DFT results

crystal	space group	case	functional	remark	result
VCuBr<sub>2</sub>F	P2/m	-	LAK	doubtful: it includes the strain energy of another functional's geometry	ΔH<sub>f</sub> -1.5 eV atom⁻¹
Mg<sub>4</sub>NSbCl<sub>2</sub>	I-4m2	-	MS2	doubtful: it includes the strain energy of another functional's geometry	ΔH<sub>f</sub> -0.9 eV atom⁻¹
Nb<sub>4</sub>CN<sub>3</sub>	Pmn2<sub>1</sub>	-	PET-MAD-S 1.6 (machine-learned potential)	-	ΔH<sub>f</sub> -1.2 eV atom⁻¹
ordered Mg<sub>0.5</sub>Zn<sub>0.5</sub>O	P3m1	uniaxial strain ε = -0.75% along [0001]	PET-OMat-S (machine-learned potential)	-	E<sub>strained</sub> − E<sub>unstrained</sub> 0.248 meV/atom; uniaxial normal stress (compression negative) -0.848 GPa